First-principles data

F on the O site adjacent to a vacant O site in α-Al2O3 (charge +1, atom: F with 4 Al at 1.92 to 2.17 Å, part of the defect) was studied in PBEsol ΔSCF on r²SCAN geometries (remark: such values missed their lab check, which had only other elements), where its core-level F 1s binding-energy shift (relative to F on O's site at charge +1) equals -0.23 eV.